Simulation summary

## tetragonal Be4Se2Te3Zn in I-4m2
DFT (PBEsol) results
CBM effective mass: 0.29 mₑ

## Mg2Cd2Zn2Te5S in C2
DFT (PBEsol) results
CBM effective mass: 0.11 mₑ

## NaAlZrO4 in I-4
DFT (r2SCAN) results
CBM effective mass: 0.61 mₑ

## orthorhombic HfO4Zn2 in Imma
HISS results
CBM effective mass: 0.36 mₑ

## orthorhombic ordered In0.5Ga0.5P0.75Sb0.25 in Cmm2
DFT (r2SCAN) results
CBM effective mass: 0.07 mₑ

## tetragonal BeHg4Se5 in I-4
hybrid DFT (HSE06) results
CBM effective mass: 0.05 mₑ

## trigonal Cd2F6Mg in P-31m
r2SCAN+rVV10 results
CBM effective mass: 0.49 mₑ

## CsKH2 in R3m
DFT (r2SCAN) results
CBM effective mass: 0.47 mₑ

## triclinic AgIn2LiSe3Te in P1
DFT (r2SCAN) results
CBM effective mass: 0.15 mₑ

## monoclinic ordered GaAs0.2Sb0.8 in Cm
HISS+SOC results
CBM effective mass: 0.05 mₑ

## rhombohedral MgPb4S5 in R3m
hybrid DFT (HSE06) results
CBM effective mass: 0.87 mₑ

## chalcopyrite Sb2SiZn
TASK results
CBM effective mass: 0.18 mₑ

## trigonal Cd3MgSe6Zn2 in P3m1
hybrid DFT (HSE06) results
CBM effective mass: 0.14 mₑ

## trigonal AgCdLaP2 in P3m1
DFT (PBEsol) results
CBM effective mass: 0.35 mₑ

## monoclinic Au2CdF8 in C2/m
optB88-vdW results
remark: doubtful
CBM effective mass: 1.68 mₑ

## rhombohedral BeCd3S2Se2 in R3m
SG4 results
CBM effective mass: 0.12 mₑ

## trigonal CsI3Na2 in P-3m1
rSCAN results
CBM effective mass: 0.34 mₑ

## rhombohedral CaLi2Na2P2 in R-3m
DFT (PBEsol) results
CBM effective mass: 0.45 mₑ

## rhombohedral ordered Hf0.5Zr0.5RhP in R3m
DFT (PBEsol) results
CBM effective mass: 0.30 mₑ

## monoclinic ordered BeSnP1.5As0.5 in C2
DFT-LDA results
CBM effective mass: 0.32 mₑ

## orthorhombic zirconium orthogermanate (ZrGeO4) in Cmmm
DFT (PBEsol) results
CBM effective mass: 0.37 mₑ

## monoclinic BrOSr in C2/m
r2SCAN+D3(BJ) results
remark: doubtful
CBM effective mass: 1.72 mₑ

## Ba3Sr2N2S2 in Cm
DFT (r2SCAN) results
CBM effective mass: 0.37 mₑ

## monoclinic ordered Mg0.4Hg0.4Zn0.2S in Cm
r2SCAN+D3(BJ)-ATM results
CBM effective mass: 0.20 mₑ

## trigonal CsLaSe2 in P-3m1
SCAN results
CBM effective mass: 0.63 mₑ

## monoclinic As2CdP2SnSr4 in Pm
DFT (PBEsol) results
remark: doubtful
CBM effective mass: 0.73 mₑ

## monoclinic ordered SrHf0.5Zr0.5O3 in Pm
r2SCAN+rVV10 results
CBM effective mass: 0.54 mₑ

## monoclinic ordered Ba2Sn0.5Si0.5Se4 in Pm
optB86b-vdW results
CBM effective mass: 0.38 mₑ

## triclinic Al2NP5Si2Sr2 in P1
DFT (PBEsol) results
CBM effective mass: 0.52 mₑ

## monoclinic AlKTe2 in C2
DFT (PBEsol) results
CBM effective mass: 0.73 mₑ

## monoclinic Br2Cl2CsOTa in C2
DFT (r2SCAN) results
CBM effective mass: 1.81 mₑ

## tetragonal AuFSSr in P4/nmm
hybrid DFT (HSE06) results
CBM effective mass: 0.36 mₑ